First-principles data

[DFT (r2SCAN)] Sr3Al2Cd4 in C2/m: θ_D from the mean sound velocity = 232.9 K
[GFN1-xTB (tight binding)] In3PAs2 in Pm, Pm ordering, 44% unlike pairs: θ_D from the mean sound velocity = 184.9 K
[DFT-PBEsol] TiTaCu5Pt in Pmm2: θ_D from the mean sound velocity = 296.7 K
[hybrid DFT (HSE06)] Ca2MgCu2 in Immm: θ_D from the mean sound velocity = 265.4 K